4H-silicon carbide, selenium incorporated on the carbon sublattice, 4H polytype, charge +1, spin 1/2, on the hexagonal site of C, about Cs symmetry, nucleus: Si with 3 C at 1.84 Å and 1 Se at 2.35 Å, with the most spin
functional: r²SCAN on HSE06 geometries
remark: the isotropic part lacks core polarization
A_iso(²⁹Si): -75.0 MHz
anisotropic part b of the silicon-29 hyperfine interaction (where A∥ = a + 2b): -32.9 MHz